Calculated properties

r2SCAN+rVV10//rev-vdW-DF2 gives CCHC(CC)CHCHCC adsorbed on O-precovered Ru(0001) with 9.8 O atoms per nm² (in-plane cell area 1.02 nm²) (remark: the same calculation in rev-vdW-DF2 missed its lab check on clean surfaces; the layer rearranges into a higher form than its reference, and a lower one may exist; an adsorbed state may be short-lived) a formation energy (reference species: CH4(g), H2(g)) of 15.11 eV and an adsorption energy difference from the bare surface (positive if weaker) of 4.16 eV.